Formula  Case  Functional  Remark  Result
corundum (Al2O3)  defect pair of Al-site Ca and Al-site Ga, charge 0, spin 1/2, about C1 symmetry, nucleus: Al with 6 O at 1.85 to 1.97 Å, 1.87 Å from the atom with the most spin  DD-PBE0 on HSE06 geometries  -  e²qQ/h of ²⁷Al -1.47 MHz; net unpaired spin inside the atomic Voronoi polyhedron -0.005 electrons
w-AlN  defect pair of Al-site Si and Al-site Ti, charge +1, spin 1/2, about C1 symmetry, nucleus: Al with 4 N at 1.88 to 1.90 Å, 3.02 Å from the atom with the most spin  HSE06  the sign means little, as η is near 1  e²qQ/h of ²⁷Al 2.56 MHz; EFG asymmetry parameter η 0.98